formula & space group & case & functional & cell volume per atom [A^3/atom] \\
\hline
PtRh$_{2}$Mo$_{3}$ & P4/mmm & - & r2SCAN+SOC & 14.7 \\
Zr$_{2}$HfSc & P4/mmm & - & GGA-PBEsol & 22.1 \\
Pt$_{2}$Sn$_{2}$S$_{6}$TeSe & Cm & - & r2SCAN+D3(BJ) & 22.5 \\
Pr2Ti2O5S2 & I4/mmm & - & r2SCAN meta-GGA & 15.8 \\
Mn$_{3}$V$_{6}$Ti$_{2}$Hf & Immm & - & PET-OMat-S (machine-learned potential) & 13.8 \\
ZnCu$_{2}$Br$_{4}$ & P$\bar{4}$2m & 3 GPa & AM05 & 23.0 \\
GaSb$_{2}$BP$_{4}$ & Pm & - & GGA-PBEsol & 21.1 \\
PbSc$_{3}$ & P6$_{3}$/mmc & - & DFT-LDA & 22.0 \\